DFT (r2SCAN) predicts that barium zinc tantalate (P3̄m1) has a volume of 13.7 Å³/atom.